First-principles data

| compound | space group | method | V/N [Å3/atom] |
|---|---|---|---|
| Fe5AlSi4 | Cmmm | r2SCAN meta-GGA | 10.3 |